Formula & Symmetry & System & Method & Remark & Formation energy [eV] \\
\hline
ordered Hf$_{0.25}$Ti$_{0.75}$N & Pm$\bar{3}$m & neutral titanium antisite on the hafnium site, vs. pure elements, 32 atoms/cell & SevenNet-l3i5 (machine-learned potential) & - & -0.2 \\
MoO$_3$-II & - & neutral oxygen vacancy (site 2 of 3), oxygen-rich, 32 atoms/cell & rVV10 & - & 4.5 \\
niobium tungsten oxide (NbWO$_4$) & P$\bar{6}$m2 & neutral oxygen vacancy (next to 3 Nb), vs. pure elements, 24 atoms/cell & DFT-LDA & doubtful: it includes the strain energy of another functional's geometry & 5.2 \\
ordered Zr$_{0.5}$Ti$_{0.5}$SnS$_4$ & C2/m & neutral tin vacancy, vs. pure elements, 24 atoms/cell & MACE-MPA-0 (machine-learned potential) & - & 2.4 \\